DFT results

According to HSE06 hybrid DFT, CrNa3S4 [I-43m] has a calculated VBM–CBM gap of 0.13 eV.
At the r²SCAN+rVV10 level, CuNaF4 [P21] shows a ρ_calc of 3.84 g/cm3 and a cohesive energy of 3.66 eV per atom.
According to r²SCAN+rVV10, SnSr2Na3KAs4 [P63cm] has a ρ_calc of 3.66 g/cm3 and a cohesive energy of 3.01 eV per atom.
According to r2SCAN meta-GGA, B2 CdLa has a ρ_calc of 6.88 g/cm3, a cohesive energy of 2.87 eV per atom and a N(E_F) of 0.99 per eV per atom.
According to r2SCAN meta-GGA, CoW2B2 [Immm] has a shear modulus of 228 GPa and an E-modulus of 564 GPa.
According to PBE0, MgAc2SiO6 [Fm-3m] has an E_g (PBE0) of 6.31 eV.
At the r2SCAN meta-GGA level, Rb4RuO4 [C2/m] (remark: the magnetic order is undecided) shows a net magnetic moment μ of 0.00 Bohr magnetons per atom.
According to r²SCAN+rVV10, CdBiO2I [P4mm] has a formation energy of -1.17 eV per atom.
According to r2SCAN meta-GGA, Y2ZnPbBi [P63/mmc] has a calculated VBM–CBM gap of 0.00 eV.
At the r²SCAN+rVV10 level, V2FeSe4 [I-4m2] shows a ρ_calc of 5.41 g/cm3, an energy above the lowest-energy combination of other phases of 56 meV per atom, a cohesive energy of 4.43 eV per atom and a N(E_F) of 0.28 per eV per atom.
According to r2SCAN meta-GGA, VCr2S3 [P63/mcm] has a ρ_calc of 4.36 g/cm3, a cohesive energy of 4.42 eV per atom and a N(E_F) of 0.40 per eV per atom.
According to HSE06 hybrid DFT, SnThI6 [P-31c] has a calculated VBM–CBM gap of 2.34 eV.
At the r²SCAN+rVV10 level, MnTl2O4 [P-3m1] shows a formation energy of -1.22 eV per atom.
According to DFT (PBE), Mn4Te3S [R3m] has a net magnetic moment μ of 1.25 Bohr magnetons per atom.
At the r²SCAN+rVV10 level, ScMgCuS3 [R3m] shows a ρ_calc of 3.52 g/cm3, an energy above the lowest-energy combination of other phases of 52 meV per atom and a cohesive energy of 4.75 eV per atom.
At the r2SCAN meta-GGA level, Pt6Rb7Sb4 [R-3m] shows a cell volume per atom of 30.5 Å3/atom.
At the G0W0@r²SCAN, before the exciton level, α-MgSO4 shows a calculated E_g (G0W0, no excitonic correction) of 9.69 eV.
According to r2SCAN meta-GGA, Co2BeO4 [Fd-3m] has a net magnetic moment μ of 0.00 Bohr magnetons per atom.
At the r²SCAN+U+rVV10 level, ScTi8Cl18 [P2/m] shows a ρ_calc of 2.86 g/cm3 and an energy above the lowest-energy combination of other phases of 19 meV per atom.
According to r²SCAN+rVV10, FeCsF4 [P4/mbm] has a formation energy of -2.87 eV per atom.
At the DFT (PBE) level, LiSbF6 [P312] shows a cell volume per atom of 13.4 Å3/atom.
According to r2SCAN meta-GGA, CdNaSb [Pnma] has a ρ_calc of 5.29 g/cm3 and a cohesive energy of 2.01 eV per atom.
According to r2SCAN meta-GGA, K2RhS2 [Immm] has a net magnetic moment μ of 0.00 Bohr magnetons per atom.
According to r²SCAN0, CsSiBO4 [Pna21] has a formation energy of -2.77 eV per atom.